Computed values

DFT (r2SCAN) predicts that an In atom (bonded to 4 O; to 5 O without the defect; 2.53 Å from the defect) at an O vacancy (charge +2; the missing O was bonded to 3 In and 1 Ga; nearest metals In at 2.1 Å, In at 2.5 Å, In at 2.5 Å, Ga at 2.8 Å and Ga at 3.7 Å) in a-In–Ga–Zn–O with cation ratio In:Ga:Zn = 3:2:1 (remark: such values missed their lab check, which had only other elements; a learned potential made the glass) has a QCC C_Q for In-115 of 228 MHz and an EFG asymmetry parameter η of 0.61. DFT (r2SCAN) gives an In atom (with a share of the trapped electrons; neighbours O at 2.08, 2.15, 2.26 and 2.31 Å; nearest metal In at 2.87 Å; 2.76 Å from the defect) at interstitial H (charge -1; as a hydroxyl; nearest metals Zn at 2.5 Å, Zn at 2.6 Å, Zn at 2.7 Å, In at 2.8 Å and Zn at 3.0 Å) in amorphous InZnO_x (In/Zn = 1/1) (remark: such values missed their lab check, which had only other elements; a learned potential made the glass; it may ionize in a larger cell; metals trap two of the electrons, and in HSE06 such forms are almost never as stable as charge +1; includes a lasting rearrangement of the glass) a QCC C_Q for In-115 of 175 MHz and an EFG asymmetry parameter η of 0.61. r2SCAN with semicore states gives an In atom (bonded to 6 O at 2.02 to 2.30 Å) in amorphous InGaZnO4 generated with a cooling rate of 270 K/ps (quenched sample no. 3, free of defects) (remark: such values missed their lab check, which had only other elements; a learned potential made the glass; the sign means little, as η is near 1) a QCC C_Q for In-115 of 313 MHz. r2SCAN with semicore states predicts that an In atom (bonded to 5 O at 2.07 to 2.26 Å) in a-In–Ga–Zn–O with cation ratio In:Ga:Zn = 3:1:1 (quenched sample no. 4, free of defects) (remark: such values missed their lab check, which had only other elements; a learned potential made the glass) has a QCC C_Q for In-115 of -165 MHz. LAK on r2SCAN geometries gives an In atom (with a share of the trapped electrons; neighbours O at 2.14, 2.14, 2.16 and 2.16 Å; nearest metal In at 2.80 Å; 3.5 Å from the defect) at interstitial H (charge -1; as a hydroxyl; nearest metals In at 2.5 Å, In at 2.8 Å, In at 2.8 Å, In at 3.1 Å and In at 3.4 Å) in amorphous InZnO_x (In/Zn = 2/1) (remark: such values missed their lab check, which had only other elements; a learned potential made the glass; metals trap two of the electrons, and in HSE06 such forms are almost never as stable as charge +1; includes a lasting rearrangement of the glass; the sign means little, as η is near 1) a QCC C_Q for In-115 of -173 MHz and an EFG asymmetry parameter η of 0.93. r2SCAN with semicore states predicts that an In atom (bonded to 6 O at 2.09 to 2.35 Å) (the lower in coupling of 2 such) in a-In2O3 (quenched sample no. 1, free of defects) (remark: such values missed their lab check, which had only other elements; a learned potential made the glass) has a QCC C_Q for In-115 of -170 MHz. LAK on r2SCAN geometries predicts that an In atom (bonded to 5 O and 1 H; to 6 O without the defect; 2.24 Å from the defect) at an O vacancy holding one H (charge +1; as H on metal; the missing O was bonded to 2 In and 2 Zn; nearest metals Zn at 1.8 Å, Zn at 1.9 Å, In at 2.2 Å, In at 2.6 Å and Ga at 3.4 Å) in amorphous In-Ga-Zn oxide (In:Ga:Zn = 2:1:2) (remark: such values missed their lab check, which had only other elements; a learned potential made the glass) has a QCC C_Q for In-115 of -200 MHz. LAK on r2SCAN geometries gives an In atom (bonded to 5 O; 3.42 Å from the defect) at an O vacancy (charge 0; the missing O was bonded to 1 In, 1 Ga and 1 Zn; nearest metals Ga at 1.4 Å, Zn at 1.6 Å, In at 2.4 Å, Ga at 3.1 Å and In at 3.4 Å) in a-In–Ga–Zn–O with cation ratio In:Ga:Zn = 1:3:2 (remark: such values missed their lab check, which had only other elements; a learned potential made the glass) a QCC C_Q for In-115 of -264 MHz.